Simulation summary

Task: estimate the r²SCAN on HSE06 geometries result for a vanadium atom occupying a Si lattice site in 4H-silicon carbide (4H polytype, charge -1, spin 1, on the quasi-cubic site of Si, about C3v symmetry, nucleus: V with 4 C at 2.02 to 2.06 Å, part of the defect and with the most spin) (remark: not checked against measurements).
Answer: ⁵¹V quadrupolar coupling constant -0.89 MHz